Calculated properties

* orthorhombic ordered TiGe0.5Si1.5 (space group C2221, orthorhombic): DFT (PBEsol) mean atomic volume 14.2 A^3/atom
* tetragonal Pd2LaAsP (space group I4mm, tetragonal): DFT (LDA) mean atomic volume 17.7 A^3/atom